Calculated properties

Task: estimate the r2SCAN result for the magnesium tantalum nitride MgTaN2 [I41/amd].
Answer: ⟨V_Bader⟩(Mg) 4.3 Å3, ⟨V_Bader⟩(Ta) 10.5 Å3 and ⟨V_Bader⟩(N) 12.9 Å3

Q: What does GW (G0W0 from r2SCAN) give for NiPtO3 [R-3]?
A: The calculated direct band gap is 3.03 eV, the calculated SOC-corrected band gap is 2.96 eV, the quasiparticle renormalization factor Z at the VBM is 0.71 and the quasiparticle residue at the bottom of the conduction band is 0.72.

Task: estimate the r2SCAN+U result for Mn2Ti3Nb(PO4)6 [R3].
Answer: convex hull distance ΔE_hull 17 meV per atom and crystallographic density Dx 3.31 g/cm³

Q: What does r2SCAN give for tetracalcium phosphate (Ca4O(PO4)2)?
A: The splitting of the top two valence bands is 0.00 eV.

Q: What does r2SCAN give for the yttrium chromium gallium carbide Y2Cr4Ga3C3 [C2/c]?
A: The elastic stiffness constant C46 is -0.1 GPa.

Task: estimate the r2SCAN result for intermetallic Ca3YZn4 [P4/mmm].
Answer: Ca 3d projected DOS at the Fermi level (states/eV per Ca atom) 0.59, Y 4d projected DOS at the Fermi level (states/eV per Y atom) 1.05 and Zn 3d projected DOS at the Fermi level (states/eV per Zn atom) 0.007

Q: What does r2SCAN+rVV10 give for the cesium lithium chloride CsLi2Cl3 [Pbcn]?
A: The bulk modulus is 21 GPa.

Task: estimate the r2SCAN result for Pd5In [C2/m].
Answer: R at λ = 450 nm 56 %, R at λ = 550 nm 61 %, R at λ = 633 nm 63 % and R at λ = 650 nm 64 %

Q: What does r2SCAN+rVV10 give for SeF [P1]?
A: The me* (9° from [100]) is 1.1 m_0, the effective electron mass at 9° to the b* axis is 2.9 m_0 and the electron effective mass at 12° from c* is 8.1 m_0.

Q: What does r2SCAN give for intermetallic ZrNbAg [P4/nmm]?
A: The magnitude of e²qQ/h at the Nb site is 42.7 MHz, the highest Nb NQR frequency is 7.12 MHz, the EFG Vzz (Ag) is -4.06 ×10²¹ V/m² and the EFG asymmetry parameter η at the Ag site is 0.00.

Q: What does r2SCAN give for intermetallic Ca6MgGa5 [Cmmm]?
A: The Ca 3d projected DOS at the Fermi level (states/eV per Ca atom) is 0.34, the Ga 4s projected DOS at the Fermi level (states/eV per Ga atom) is 0.036 and the Ga 4p projected DOS at the Fermi level (states/eV per Ga atom) is 0.59.

Q: What does r2SCAN+rVV10 shifted to the HSE06 gap give for the silver tungsten selenide Ag2WSe4 [I-42m]?
A: The static refractive index n(0) is 2.80, the clamped-ion dielectric permittivity ε(∞) is 7.85, the refractive index n (λ = 589 nm) is 3.74, the Δn (long-wavelength limit) is 0.002, the birefringence at 589 nm is 0.447 and the absorption threshold for vertical transitions at α = 1 μm⁻¹ is 2.13 eV.

Task: estimate the r2SCAN result for intermetallic Ba3In4 [Immm].
Answer: g(EF) 0.13 per eV per atom

Task: estimate the r2SCAN result for intermetallic TiMn3Pt12 [P4/mmm].
Answer: net spin moment 0.9 μB per atom

Q: What does r2SCAN give for Pr4C2Cl5 [Immm]?
A: The Pr 5d projected DOS at the Fermi level (states/eV per Pr atom) is 0.41, the C 2p projected DOS at the Fermi level (states/eV per C atom) is 0.052 and the Cl 3p projected DOS at the Fermi level (states/eV per Cl atom) is 0.029.

Q: What does r2SCAN give for the francium yttrium copper sulfide FrY2CuS4 [Cmcm]?
A: The hole eff. mass (a direction) is 1.1 m_0, the c-axis hole mass mh,c is 3.1 m_0 and the m*h,b is 3.7 m_0.

Q: What does GW (G0W0 from r2SCAN) give for Cs2As3 [Fmmm]?
A: The calculated direct band gap is 1.57 eV, the quasiparticle renormalization factor Z at the VBM is 0.74, the quasiparticle residue at the bottom of the conduction band is 0.75, the calculated SOC-corrected band gap is 1.55 eV and the calculated SOC-corrected minimum direct gap is 1.57 eV.

Task: estimate the r2SCAN result for intermetallic Sc3RuGa2 [P4/mmm].
Answer: minimum scandium–ruthenium bond distance d_min 2.78 Å and minimum scandium–gallium bond distance d_min 2.88 Å

Task: estimate the r2SCAN result for intermetallic YMg4Pt2 [P42/mnm].
Answer: wavelength of the reflectance dip 390 nm and reflectance at the dip minimum 45 %

Task: estimate the r2SCAN+rVV10 result for the rubidium mercury bromide Rb6HgBr8 [R-3].
Answer: convex hull distance ΔE_hull 34 meV per atom, atomization energy per atom 2.85 eV per atom, crystallographic density Dx 4.07 g/cm³ and formation energy per atom including spin-orbit coupling -1.676 eV per atom

Task: estimate the r2SCAN+U result for CuFe5O8 [F-43m].
Answer: mean Bader charge on copper atoms 0.94 e, mean Bader charge on iron atoms 1.86 e and mean Bader charge on oxygen atoms -1.28 e

Q: What does r2SCAN give for the strontium bismuth copper oxide Sr2BiCuO6 [C2/m]?
A: The mean Bader charge on strontium atoms is 1.63 e, the mean Bader charge on bismuth atoms is 2.54 e, the mean Bader charge on copper atoms is 1.27 e and the mean Bader charge on oxygen atoms is -1.18 e.

Q: What does r2SCAN give for Sc5Rh4Ag [P4/mmm]?
A: The calculated Eg is 0.0 eV.

Q: What does r2SCAN+rVV10 give for BaZn2Sb2 [Pnma]?
A: The EFG Vzz (Ba) is -2.91 ×10²¹ V/m², the EFG asymmetry parameter η at the Ba site is 0.91, the magnitude of e²qQ/h at the Ba site is 16.6 MHz and the highest Ba NQR frequency is 9.38 MHz.

Task: estimate the r2SCAN result for Ta5Mn4Ru [P4/mmm].
Answer: avg. Im ε_inter for λ from 800 to 2500 nm 18

Q: What does r2SCAN give for MnNi5Rh4 [C2/m]?
A: The mean Bader charge on manganese atoms is 0.81 e, the mean Bader charge on nickel atoms is 0.10 e and the mean Bader charge on rhodium atoms is -0.33 e.

Q: What does r2SCAN+rVV10 give for the magnesium scandium indium bromide MgScInBr6 [P312]?
A: The ΔHf is -1.6 eV per atom.

Task: estimate the r2SCAN result for Hf3Zr5N2 [Ibam].
Answer: elastic stiffness constant C11 154 GPa, elastic stiffness constant C12 128 GPa, elastic stiffness constant C13 104 GPa, elastic stiffness constant C22 209 GPa, elastic stiffness constant C23 47.9 GPa and elastic stiffness constant C33 239 GPa

Q: What does r2SCAN+rVV10 give for C4H8Cl2O [C2/c]?
A: The electron density-of-states effective mass is 7.8 m_0, the CB effective density of states at 300 K is 5.5e+20 cm^-3, the ΔE to next CB is 0.00 eV, the hole effective mass mp* is 13 m_0, the valence-band density-of-states effective mass is 11 m_0 and the Nv at 300 K is 8.8e+20 cm^-3.

Q: What does r2SCAN give for the titanium tin carbide Ti6Sn2C [P-3m1]?
A: The titanium 3d occupation number per atom is 2.9, the centroid of the occupied Ti 3d PDOS (EF = 0) is -1.65 eV, the tin 5s occupation number per atom is 1.4, the centroid of the occupied Sn 5s PDOS (EF = 0) is -8.38 eV, the tin 5p occupation number per atom is 3.3 and the centroid of the occupied Sn 5p PDOS (EF = 0) is -3.11 eV.

Q: What does r2SCAN+U give for Sr2MnGaO5 [Ima2]?
A: The magnitude of e²qQ/h at the Mn site is 5.87 MHz, the highest Mn NQR frequency is 1.76 MHz, the EFG Vzz (Ga) is -8.69 ×10²¹ V/m², the EFG asymmetry parameter η at the Ga site is 0.30, the magnitude of e²qQ/h at the Ga site is 35.9 MHz and the highest Ga NQR frequency is 18.2 MHz.

Q: What does HSE06 give for the potassium molybdenum fluoride K2MoF6 [P-3m1]?
A: The calculated direct band gap is 2.20 eV.